Simulation summary

SrCu₂(BO₃)₂ [I4̄2m, no. 121] (temp. 300 K) was studied in DFT (r2SCAN), where its median group velocity of heat-carrying phonons along the direction of highest thermal conductivity equals 2.0 km/s.

LaP₅O₁₄ [P2₁/c, no. 14] (temp. 300 K) was studied in DFT (r2SCAN), where its median group velocity of heat-carrying phonons along the direction of lowest thermal conductivity equals 1.1 km/s and its median lifetime of the phonons responsible for heat conduction along the hardest heat-flow direction equals 2.3 ps.

Within DFT (r2SCAN), tetragonal YC₂ [I4/mmm, no. 139] (temp. 300 K) is found to have a median group velocity of heat-carrying phonons along the direction of lowest thermal conductivity of 2.2 km/s and a median lifetime of the phonons responsible for heat conduction along the hardest heat-flow direction of 23 ps.

Within DFT (r2SCAN), NaYRuH₆ (sodium yttrium ruthenium hydride) [F4̄3m, no. 216] (temp. 300 K) is found to have a median group velocity of heat-carrying phonons of 3.1 km/s.

botallackite (Cu₂(OH)₃Cl) (temp. 300 K) was studied in r²SCAN+rVV10, where its median group velocity of heat-carrying phonons along the direction of highest thermal conductivity equals 2.4 km/s and its median phonon scattering time for heat-carrying modes in the direction of best heat conduction equals 5.2 ps.

Within DFT (r2SCAN), ZrTa(PO₄)₃ [R3c, no. 161] (temp. 300 K) is found to have a median group velocity of heat-carrying phonons of 2.6 km/s.

Ge3N4 [I-43d] (at 300 K) was studied in DFT (r2SCAN), where its median group velocity of heat-carrying phonons equals 3.9 km/s.

K₃Co₂F₇ (potassium cobalt fluoride) [C2, no. 5] (temp. 300 K) was studied in r²SCAN+U, where its median group velocity of heat-carrying phonons equals 2.6 km/s.

La₂(CN₂)₃ [C2/m, no. 12] (temp. 300 K) was studied in DFT (r2SCAN), where its median group velocity of heat-carrying phonons along the direction of lowest thermal conductivity equals 1.8 km/s and its median lifetime of the phonons responsible for heat conduction along the hardest heat-flow direction equals 11 ps.

C₃H₄LiN₇O [P1̄, no. 2] (temp. 300 K) was studied in r²SCAN+rVV10, where its median group velocity of heat-carrying phonons along the direction of highest thermal conductivity equals 2.9 km/s and its median phonon scattering time for heat-carrying modes in the direction of best heat conduction equals 5.6 ps.

Within DFT (r2SCAN), Sr₂BN₂I [P2₁/m, no. 11] (temp. 600 K) is found to have a median group velocity of heat-carrying phonons along the direction of lowest thermal conductivity of 1.1 km/s.

Within DFT (r2SCAN), ZnGe(PO₄)₂ [C2/m, no. 12] (temp. 300 K) is found to have a median group velocity of heat-carrying phonons along the direction of highest thermal conductivity of 2.8 km/s.